Computed values

crystal & space group & case & theory & remark & result \\
\hline
C2H4N2Te2 & P2_1/c & at the lattice parameters of C2H4N2Se2 & HSE06+D3 & - & average nearest-neighbor distance ⟨dNN⟩ 1.248 Å; first-shell ⟨d⟩ at the Te site 2.002 Å \\
TiFe6Ge4Si2 & P6/mmm & +3% axial strain along [1-100] at fixed cross-section & PBEsol & doubtful & average nearest-neighbor distance ⟨dNN⟩ 2.426 Å; shortest bond length from Si to its first coordination sphere 2.362 Å; longest Si bond length in the first coordination shell 2.376 Å \\
K2CdTiO4 & I-4 & +1.12% shear, axes [001] and [110] & r2SCAN & - & average nearest-neighbor distance ⟨dNN⟩ 2.091 Å; shortest bond length from O to its first coordination sphere 1.824 Å; longest O bond length in the first coordination shell 1.826 Å \\
Ta5Mn4Ni & P4/mmm & +3% biaxial strain in (001), no Poisson relaxation & r2SCAN & - & average nearest-neighbor distance ⟨dNN⟩ 2.684 Å; shortest bond length from Ta to its first coordination sphere 2.668 Å; longest Ta bond length in the first coordination shell 2.709 Å \\
Co4Pt & I4/m & magnetic ordering: 120° spiral & PBEsol & - & average nearest-neighbor distance ⟨dNN⟩ 2.447 Å \\
Al8PAs5Sb2 & R3m & +1% biaxial strain in (11-20), no Poisson relaxation & HSE06 & - & average nearest-neighbor distance ⟨dNN⟩ 2.483 Å; shortest bond length from As to its first coordination sphere 2.475 Å; longest As bond length in the first coordination shell 2.506 Å \\
Ti2WS2Se4 & P3m1 & at the lattice parameters of Nb2WS2Se4 & r2SCAN+D3(BJ) & - & average nearest-neighbor distance ⟨dNN⟩ 2.505 Å; mean Ti-site bond distance (CN = 6) 2.532 Å \\
BaSr3O8 & Pmm2 & +1.12% shear, axes [001] and [100] & r2SCAN & - & average nearest-neighbor distance ⟨dNN⟩ 1.845 Å; shortest bond length from O to its first coordination sphere 1.498 Å; longest O bond length in the first coordination shell 1.515 Å \\
Mn2HgC & R-3m & spins 120° spiral & PBEsol & - & average nearest-neighbor distance ⟨dNN⟩ 2.179 Å \\
hexagonal tungsten carbide & - & +3% axial strain along [11-20] at fixed cross-section & r2SCAN & - & average nearest-neighbor distance ⟨dNN⟩ 2.206 Å; shortest bond length from C to its first coordination sphere 2.206 Å; longest C bond length in the first coordination shell 2.226 Å \\
GaAl5As4Sb2 & P3m1 & +5.4% shear, axes [0001] and [1-100] & HSE06 & - & average nearest-neighbor distance ⟨dNN⟩ 2.500 Å; shortest bond length from Sb to its first coordination sphere 2.577 Å; longest Sb bond length in the first coordination shell 2.666 Å \\
W2S & C2/m & on the lattice of W2Se & r2SCAN & - & average nearest-neighbor distance ⟨dNN⟩ 2.540 Å; first-shell ⟨d⟩ at the S site 2.549 Å \\
Cd6S2SeTe3 & Cm & +2% biaxial strain in (001), no Poisson relaxation & r2SCAN & - & average nearest-neighbor distance ⟨dNN⟩ 2.688 Å; shortest bond length from Te to its first coordination sphere 2.817 Å; longest Te bond length in the first coordination shell 2.902 Å \\
SrCu2BiF8 & P-1 & at the lattice parameters of SrAg2BiF8 & r2SCAN & - & average nearest-neighbor distance ⟨dNN⟩ 2.103 Å; mean Cu-site bond distance (CN = 4) 2.064 Å \\
CsScTe2 & Ama2 & at the lattice parameters of CsAlTe2 & HSE06 & - & average nearest-neighbor distance ⟨dNN⟩ 3.034 Å; mean Sc-site bond distance (CN = 4) 2.759 Å \\
GST124 & R3m & +0.75% shear, axes [1-100] and [0001] & r2SCAN+rVV10 & - & average nearest-neighbor distance ⟨dNN⟩ 2.966 Å; shortest bond length from Ge to its first coordination sphere 2.816 Å; longest Ge bond length in the first coordination shell 2.816 Å \\
In6Ag2Ga & P-3m1 & at the lattice parameters of Mg6Ag2Ga & r2SCAN & - & average nearest-neighbor distance ⟨dNN⟩ 2.847 Å; mean In-site bond distance (CN = 14) 3.133 Å \\
V4FeSe4 & I4/m & at the lattice parameters of V4FeS4 & r2SCAN & - & average nearest-neighbor distance ⟨dNN⟩ 2.374 Å; mean Se-site bond distance (CN = 6) 2.444 Å \\
chlorothiazide (C7H6ClN3O4S2) & P1 & +1.5% biaxial strain in (001), no Poisson relaxation & HSE06+D3 & - & average nearest-neighbor distance ⟨dNN⟩ 1.246 Å; shortest bond length from O to its first coordination sphere 1.421 Å; longest O bond length in the first coordination shell 1.427 Å \\
Cs2Mg2KTlTe4 & Cm & +1.5% shear, axes [100] and [010] & HSE06 & - & average nearest-neighbor distance ⟨dNN⟩ 3.105 Å; shortest bond length from K to its first coordination sphere 3.355 Å; longest K bond length in the first coordination shell 3.949 Å \\
In3GaAs3Sb & Amm2 & on the lattice of In3GaP3Sb & r2SCAN & - & average nearest-neighbor distance ⟨dNN⟩ 2.513 Å; mean As-site bond distance (CN = 4) 2.557 Å \\
Ru3Ni2Al5 & P2/m & +1.5% biaxial strain in the (001) plane, other dimensions held & r2SCAN & - & average nearest-neighbor distance ⟨dNN⟩ 2.527 Å; shortest bond length from Ni to its first coordination sphere 2.527 Å; longest Ni bond length in the first coordination shell 3.068 Å \\
Nb3Si2 & P4/mbm & -3% biaxial strain in (110), no Poisson relaxation & r2SCAN & - & average nearest-neighbor distance ⟨dNN⟩ 2.482 Å; shortest bond length from Si to its first coordination sphere 2.340 Å; longest Si bond length in the first coordination shell 2.636 Å \\
AlO & P41212 & on the lattice of GaO & r2SCAN & - & average nearest-neighbor distance ⟨dNN⟩ 1.804 Å; mean Al-site bond distance (CN = 3) 1.838 Å \\